According to r2SCAN+U, RbMnP2O8 in P-1 has a VB effective density of states at 300 K of 2.5e+20 per cm³, a separation of the two highest valence bands in the VBM spin channel of 0.01 eV and an energy separation between the spin-up and spin-down valence-band maxima of 0.24 eV.
According to r2SCAN+U, BiCu2RuO6 in C2/c has a Cu-site μ_spin magnitude (incl. SOC) of 0.59 μ_B, a Ru-site μ_spin magnitude (incl. SOC) of 1.40 μ_B and a spin contribution to the total magnetic moment with SOC of 0.99 μB per formula unit.